First-principles data

Within r2SCAN, the 193Ir Mössbauer spectrum of NiRuIrPt in P4mm is found to have an isomer shift at Ir nuclei with respect to a metallic Ir absorber of 0.75 mm/s.